Simulation summary

1. Mg2SeTe (P3m1, #156), at 4.5 GPa: GGA-PBEsol lowest q = 0 optical phonon frequency ν_opt (minus sign if imaginary) 34.98 1/cm
2. AlHgAsSe (R3m, #160): GW (G0W0@HSE06) calculated lowest direct bandgap 1.325 eV
3. MgCd2S2Te (Imm2, #44): GGA-PBEsol (remark: doubtful) static dielectric constant ε_0 9.5
4. ZnBeI2Br2 (C2, #5): LDA CBM effective mass 0.58 m_e
5. rhombohedral Sb2Te3, strained +2.4% in shear between [11-20] and [0001]: r²SCAN+D3(BJ) ΔE vs. the undeformed cell 1.210 meV/atom, stress in shear 0.488 GPa
6. AlZn2AuTe4 (I-42m, #121): HSE E_form -0.51 eV/atom
7. TaN (Pm-3m), on the lattice of WN: GGA-PBEsol DOS within ~0.2 eV of E_F 0.687 states/eV per atom
8. Ga3Rh2PtSc3 (P-62m, #189): r²SCAN mean atomic volume 17.0 A^3/atom
9. Ru2TiHf (Fm-3m, #225): HSE mean atomic volume 15.6 A^3/atom
10. Ta2Ru3IrAl2 (P4mm): GGA-PBEsol DOS within ~0.2 eV of E_F 0.501 states/eV per atom, Voigt–Reuss–Hill shear modulus 85.64 GPa, modulus of elasticity (Hill average) 230.5 GPa, C11 317.3 GPa, C12 187.4 GPa, C13 230.9 GPa
11. MgLu3O (Pmmm): HSE θ_D from elastic constants 249.8 K
12. SbTe2 (C2/m, #12): rVV10 (remark: doubtful: the gap is so narrow that the bands may be crossed or inverted) calculated E_gap 0.13 eV
13. BiMgCa (I4/mmm, #139): PET-OMAD-S (machine-learned potential) (remark: without LO-TO splitting) highest optical phonon frequency at Γ 228 1/cm
14. CdSrO2 (P3121, #152): r²SCAN+D4 mean atomic volume 17.8 A^3/atom
15. Cs2LiNaS2 (C2/m, #12): r²SCAN mean atomic volume 34.1 A^3/atom
16. Zn2Pt4La (I4/mmm, #139): LDA mean atomic volume 16.7 A^3/atom
17. SiTeS (Ima2, #46): r²SCAN+D4 directionally averaged hole effective mass (harmonic mean) 1.001 m_e
18. K2Li2PbO4 (C2/m): MACE-MPA-0 (machine-learned potential) bulk elastic modulus 58 GPa
19. Ga2BaSe2Te2 (Cccm, #66): GGA-PBEsol lowest q = 0 optical phonon frequency ν_opt (minus sign if imaginary) 25.79 1/cm
20. ZrMoS4 (R3m): rVV10 E_form -1.15 eV/atom
21. Na2MnSnCl6 (R3): HSE E_form -1.55 eV/atom
22. Fe3V (Pm-3m, #221): WC (remark: doubtful) lowest q = 0 optical phonon frequency ν_opt (minus sign if imaginary) 219.8 1/cm
23. PdRb2H2 (I4/mmm, #139): DD-RSH-CAM calculated E_gap 2.40 eV
24. ZrSnI5Cl (P1, #1): PET-OMAD-S (machine-learned potential) S-wave velocity of the polycrystalline material 1.324 km s⁻¹, θ_D from elastic constants 130.7 K